Calculated properties

formula & space group & system & theory & out-of-plane displacement of outer bromine atoms (positive away from the slab centre) [angstrom] \\
\hline
orthorhombic Cs$_{2}$ZnBr$_{4}$ & Pnma & (1 0 0) slab, outermost layer Br, subsurface Cs & r2SCAN+rVV10 & -0.10 \\